DFT results

Formula  Space group  System  Method  Remark  Result
the gas-phase dissociation Ga(CH2tBu)Cl2⁻ → GaCl2 + CH2tBu⁻  -  -  ωB97M-V//ωB97X-D3(BJ)  not checked against measurements  fragmentation energy at 0 K 4.19 eV
reaction of HF with SiF$_2$(GeH$_3$)$_2$ in water to give SiF$_3$(GeH$_3$) and GeH$_4$  -  1 M undissociated species in pure water, implicit solvent only  ωB97M-V/SMD//B3LYP-D4  checked against only a few measurements; the continuum hydrates HF too weakly  Gibbs free energy of reaction at 25 °C -140.5 kJ/mol; electronic reaction energy ΔE -133.1 kJ/mol
amorphous In-Ga-Zn oxide (In:Ga:Zn = 2:1:2)  -  O atom (bonded to 2 In, 1 Ga and 1 Zn; 3.40 Å from the defect) at interstitial H (charge -1; as a hydroxyl; nearest metals Ga at 2.3 Å, In at 2.4 Å, Zn at 2.7 Å, In at 2.7 Å and Zn at 2.8 Å)  LAK on r²SCAN geometries  such values missed their lab check; a learned potential made the glass; it may ionize in a larger cell; metals trap two of the electrons, and in HSE06 such forms are almost never as stable as charge +1; the sign means little, as η is near 1  ¹⁷O quadrupole coupling constant (C_Q) -1.02 MHz
($\bar{1}$11) surface of hydroxylated monoclinic ZrO$_2$, 4.5 bridging OH groups per nm², following adsorption of 3.0 HF per nm²  -  1.33 nm² surface cell  r²SCAN+rVV10  a rebuilt layer, which a real surface needn't reach  Q$_{Bader}$ (mean) of added H bound to 1 O 0.65 e; r(H-O), average bond length for added H atoms bonded to 1 O 0.986 Å
the reaction NH* → H* + N* on Rh(111) precovered with 13.9 F per nm²  -  1.01 nm² cell  harmonic transition-state theory on RPBE//rev-vdW-DF2  an adsorbed atom has sunk below the surface  lg(k$_{rev}$/s⁻¹) at 300 °C, site-normalised, unit coverages 4.2
Ru(CH3C(O)CC(CH3)O)(acac)2 adsorbed on Ru/Si-terminated CsCl-type RuSi(110)  -  acac: acetylacetonate  rev-vdW-DF2  -  maximum C–O bond distance in the adsorbate 1.36 Å
wurtzite GaN  P6$_3$mc  Ga vacancy defect (v$_{Ga}$), charge -1, spin 1, about Cs symmetry, nucleus: Ga with 4 N at 1.92 to 1.95 Å, 1.93 Å from the atom with the most spin, mean of 2 alike  DD-PBE0 on HSE06 geometries  -  atomic spin population (Voronoi partitioning) -0.002 electrons
(101)-oriented alpha-cristobalite SiO$_2$ with 4.9 Q3 Si-OH surface sites per nm²  -  band of the Si-O stretch of O bonded to Hf and Si (mixed with the Hf-O stretch of O bonded to Hf and Si; one mode per cell) at the reacting site after the step O-H* + HfCl4 → O-HfCl3* + HCl, cell area 1.6 nm²  rev-vdW-DF2  the product may have lower forms  bond length averaged over the stretching bonds 1.631 Å
conversion of singlet octahedral [SnCl$_3$(OH)$_2$(H$_2$O)]⁻ to singlet trigonal bipyramidal [SnCl$_3$(OH)$_2$]⁻ in aqueous solution  -  reaction balanced with liquid water  PBE0-D3(BJ)/SMD//B3LYP-D4 with no outer waters  not checked against measurements  standard Gibbs free energy change at 25 °C -1.8 kJ/mol
TiI4(ads) on the mixed Si–Ti termination of C54-TiSi2(131) (unit cell edges a < b < c)  -  -  r²SCAN+rVV10//rev-vdW-DF2  the same calculation in rev-vdW-DF2 missed its lab check on binding energies; some starts fell apart, so it may be short-lived  ΔG$_{ads}$ (harmonic approximation, 200 °C, 10 Pa) -2.82 eV; ΔG$_{ads}$ (harmonic approximation, 300 °C, 10 Pa) -2.53 eV; ΔG$_{ads}$ (harmonic approximation, 400 °C, 10 Pa) -2.25 eV
wz-ZnO with a cation-site Mg concentration of 16.7%  -  cell and ions relaxed to zero stress, single Zn$_{40}$Mg$_8$O$_{48}$ SQS cell  r²SCAN+rVV10  -  cell volume divided by the number of cation sites 23.42 Å3; lattice constant ratio (c/a) 1.603; mean dimensionless internal parameter, u 0.3812
HCl on Si-terminated CoSi$_2$(111) with 8.1 Cl atoms per nm² preadsorbed  -  surface cell area 1.12 nm²  rev-vdW-DF2  the surface itself rearranges  d(Cl–H) in the adsorbate 1.29 Å
an O vacancy holding one H in amorphous In-Sn oxide (In:Sn = 9:1)  -  charge +1, with H bonded to Sn at 1.78 Å, In at 2.32 Å, and 2.49 Å from the nearest O  r²SCAN  a learned potential made the glass; this method's wavenumbers just missed their lab check  frequency of the highest harmonic H mode 1616 cm^-1; QTAIM charge of H -0.43 e
amorphous oxide with a metal composition of In:Ga:Zn = 2:1:1  -  In atom (bonded to 5 O; 2.56 Å from the defect) at interstitial H (charge -1; as a hydroxyl; nearest metals In at 2.5 Å, Zn at 2.5 Å, In at 2.6 Å, In at 2.6 Å and Zn at 2.7 Å)  r²SCAN  not checked against measurements; a learned potential made the glass; metals trap two of the electrons, and in HSE06 such forms are almost never as stable as charge +1; without the cell's charged background, about 0.2 eV higher per unit of positive charge; with the core hole its sign may differ  initial-state chemical shift of the In 1s binding energy from its mean in the defect-free film -0.08 eV; ΔE$_B$(In 1s, initial state) with respect to the same site in the defect-free cell -0.17 eV
neon–yttrium neutral-atom pair in isolation  -  lowest-energy electronic state found  scalar-relativistic r²SCAN  -  energy of the highest occupied orbital at an internuclear distance of 0.2 Å -4.68 eV; energy of the highest occupied orbital at an internuclear distance of 0.25 Å -3.90 eV; energy of the highest occupied orbital at an internuclear distance of 0.3 Å -5.14 eV; energy of the highest occupied orbital at an internuclear distance of 0.35 Å -4.89 eV; energy of the highest occupied orbital at an internuclear distance of 0.4 Å -4.65 eV; energy of the highest occupied orbital at an internuclear distance of 0.45 Å -4.43 eV
the reaction COOH* → CO* + OH* on Ir(111)  -  -  rev-vdW-DF2  this method missed its lab check  E$_a$ from the adsorbed reactant 0.46 eV